DFT results

| compound | case | method | remark | result |
|---|---|---|---|---|
| bare (10-10) surface of AlN | etch step NF3(g) → 3 F (each on 1 Al) + N (on 1 Al and 1 N), with the surface's Al-N formed, and Al-N, Al-N and Al-N parted (NF3 breaking its N-F bond), 0.93 nm² cell | r2SCAN+rVV10 | not checked against measurements; crowded by its periodic images | adsorption energy before reaction (negative if bound) -0.55 eV; reaction energy (from the separated reactants to the product) -10.58 eV |
| hydroxylated beta-Ga2O3 (010) surface with 5.8 terminal and 5.8 bridging OH groups per square nanometre | reaction OH* + N2H4 → NHNH2* + H2O (surface group's replacement), 1.37 nm² cell | RPBE//r2SCAN+rVV10 | not checked against measurements | adsorption energy before reaction (negative if bound) -0.51 eV; reaction energy (from the separated reactants to the separated products) 0.92 eV; reaction energy (from the separated reactants to the separated products, at the best site found) 0.32 eV; reaction energy (from the separated reactants to the adsorbed products, before desorption) 0.57 eV; desorption energy of the gaseous product 0.35 eV |
| (100) face of germanium in the 2×1 reconstruction, with each dimer passivated by one OH and one H and OH confined to one side of the row | etch step (*Ge)2(*GeH)Ge(OH) + H2O(g) → (*Ge)(*GeH)Ge(OH)2 + *GeH (H2O breaking the Ge-Ge back bond), at the Ge that starts bonded to O at 1.80, Ge at 2.44, Ge at 2.45 and Ge at 2.52 Å, whose 2.45 Å bond breaks, 1.28 nm² cell | r2SCAN+rVV10 | not checked against measurements | adsorption energy before reaction (negative if bound) -0.72 eV; reaction energy (from the separated reactants to the product) 0.14 eV |
| clean (10-10) surface of InN | reaction N2H4(g) → N2H3* + H* (dissociative adsorption; N2H3 goes to the In atom and H to the N atom) at two bonded surface atoms (bare In and bare N), 1.61 nm² cell | RPBE//r2SCAN+rVV10 | not checked against measurements | adsorption energy before reaction (negative if bound) -1.03 eV; reaction energy (from the separated reactants to the product) -1.93 eV |
| amorphous SiO2 surface with 1.4 free OH/nm² | etch step (*O)2SiF2 + HF(g) → (*O)SiF3 + *OH (HF breaking the Si-O back bond, with a neighbouring group of the surface as the proton's relay; once the site has reacted with 1 HF), at the Si that starts bonded to F at 1.58, F at 1.58, O at 1.59 and O at 1.61 Å, whose 1.61 Å bond breaks, 1.45 nm² cell | r2SCAN+rVV10 | not checked against measurements; one patch of a glass that a learned potential made; one site of one small amorphous model; the surface is metastable, as it has a lower form | adsorption energy before reaction (negative if bound) -0.56 eV |
| fluorine-passivated Si(100)-2×1 surface with one fluorine atom on each dimer atom | etch step (*Si)SiF3 + Br2(g) → *SiBr + SiBrF3(g) (Br2 breaking the last Si-Si back bond; once the site has reacted with 2 F2), 1.18 nm² cell | RPBE//r2SCAN+rVV10 | not checked against measurements | adsorption energy before reaction (negative if bound) 0.19 eV |
| bare hexagonal La2O3(0001) | etch step COF2(g) → COF (on 1 La and 1 O) + F (on 3 La), with the surface's La-O formed (COF2 breaking its C-F bond), 1.20 nm² cell | HSE06-D3(BJ)//r2SCAN+rVV10 | not checked against measurements; the adsorbed state is a chemically bound adduct; the path starts from an adduct | adsorption energy before reaction (negative if bound) -2.04 eV |
| MgF2(110) slab | ligand transfer F* + AlCl(CH3)2 → CH3* + AlFCl(CH3), which hands CH3 to a top Mg atom (originally bonded to 5 F), 1.58 nm² cell | r2SCAN+rVV10 | not checked against measurements | adsorption energy before reaction (negative if bound) -1.97 eV; reaction energy (from the separated reactants to the adsorbed products, before desorption) -0.72 eV; reaction energy (from the separated reactants to the separated products, in the surface's lowest form found) 1.56 eV |
| bare α-Al2O3(0001) | reaction Zr(NMe2)4 → Zr(NMe2)3* + NMe2* (dissociative adsorption), 1.37 nm² cell | RPBE//r2SCAN+rVV10 | not checked against measurements | adsorption energy before reaction (negative if bound) -2.85 eV; reaction energy (from the separated reactants to the product, at the best site found) -3.19 eV |
| β-Si3N4(0001) slab capped with 6.0 NH2/nm² and 6.0 NH/nm² | etch step (*N)2(*NH)SiF + HF(g) → (*N)2SiF2···*NH2 (HF adding across the Si-N back bond (to *NH); biaxially strained by -2%), 1.44 nm² cell | HSE06-D3(BJ)//r2SCAN+rVV10 with a ωB97M-V cluster correction | not checked against measurements | adsorption energy before reaction (negative if bound) -0.73 eV |
| clean monoclinic HfO2(-111) | reaction AlCl3 → AlCl2* + Cl* (dissociative adsorption), 1.31 nm² cell | rev-vdW-DF2//r2SCAN+rVV10 | not checked against measurements | adsorption energy before reaction (negative if bound) -3.23 eV; reaction energy (from the separated reactants to the product) -3.17 eV |
| 4H-SiC(11-20), bare | etch step CHF3(g) → CF2 (on 1 C and 1 Si) + F (on 1 Si) + H (on 1 C) (CHF3 breaking its C-F bond), 1.07 nm² cell | ωB97M-V//r2SCAN+rVV10 | not checked against measurements | adsorption energy before reaction (negative if bound) -0.50 eV; reaction energy (from the separated reactants to the product) -3.19 eV |
| bare Ir(111) facet | reaction CoCp2 → Co(C5H5)* + C5H5* (dissociative adsorption), 1.02 nm² cell | r2SCAN+rVV10 | not checked against measurements | adsorption energy before reaction (negative if bound) -1.77 eV; reaction energy (from the separated reactants to the product) -4.08 eV; reaction energy (from the separated reactants to the product, at the best site found) -4.16 eV |
| bare anatase TiO2(001) | etch step *TiF3 + HF(g) → *TiF3-F + H (on 1 OH) (HF splitting its H-F bond; once the site has reacted with 3 HF), 1.28 nm² cell | r2SCAN+rVV10 | not checked against measurements; the surface is metastable, as it has a lower form | adsorption energy before reaction (negative if bound) -0.73 eV; reaction energy (from the separated reactants to the product) -0.83 eV |
| (110)-oriented GaP surface, otherwise free of adsorbates | reaction AsH3(g) + Cl* → AsH2* + HCl(g) (exchange with a surface group; the molecule's H atom bonds to the surface group's Cl atom, and the rest of the molecule stays on the surface) at a surface Ga atom, a neighbouring P bears H, 1.25 nm² cell | rev-vdW-DF2//r2SCAN+rVV10 | not checked against measurements | adsorption energy before reaction (negative if bound) -0.81 eV; reaction energy (from the separated reactants to the separated products) 0.79 eV; reaction energy (from the separated reactants to the adsorbed products, before desorption) 0.40 eV; desorption energy of the gaseous product 0.38 eV |